DFT results

According to DFT (PBEsol), 4H-silicon carbide (-2.4% biaxial strain in (0001), no Poisson relaxation) has an avg. NN distance r$_{NN}$ of 1.851 angstrom, a distance from silicon to the closest atom in its first coordination shell of 1.850 angstrom and a distance from Si to its farthest first-shell neighbor of 1.880 angstrom. At the DFT (PBEsol) level, the aluminum hafnium carbide Al$_4$Hf$_3$C$_6$ (space group R$\bar{3}$m) (ε$_{biax}$ = +0.75% in the (0001) plane) shows an out-of-plane strain normal to (0001) of -0.322 %. At the DFT (PBEsol) level, cubic lanthanum chromite (lattice parameters set to LaVO$_3$ values) (remark: doubtful: the gap is so narrow that the bands may be crossed or inverted) shows a calculated VBM–CBM gap of 0.0 eV. Measurements on unstrained LaCrO3 (Pnma) find a band gap of 3.21 eV (powder). At the DFT (PBEsol) level, TaNO (space group C2/m) (uniaxial strain ∥ [100]: -1.6%) shows a conduction-band effective mass of 1.20 m0.